When a V_O–2H complex near the a-HfO2/monolayer MoS2 interface (1.1 Å into the amorphous HfO2 from interface 1) is calculated with HSE06+D3(BJ) (remark: one site in one model; the defect moves or rebonds away from this site; a lower structure may be missing; the passivant doesn't stay bonded at the defect; not checked against measurements), the binding energy (positive if bound) relative to 2 separate atoms of interstitial H 5.4 Å into the amorphous HfO2 (Fermi level at the VBM of monolayer MoS2) is -1.21 eV, the binding energy (positive if bound) relative to 2 separate atoms of interstitial H 5.4 Å into the amorphous HfO2 (Fermi level at mid-gap of monolayer MoS2) is -1.21 eV and the binding energy (positive if bound) relative to 2 separate atoms of interstitial H 5.4 Å into the amorphous HfO2 (Fermi level at the CBM of monolayer MoS2) is -1.21 eV.